PBEsol at r2SCAN's lattice run on 4H-SiC, Ga–B complex (Ga_Si–B_Si), 4H polytype, charge -1, C1 symmetry finished: shortest defect bond length d_B-C from a single-k-point calculation in the 96-site supercell = 1.687 Å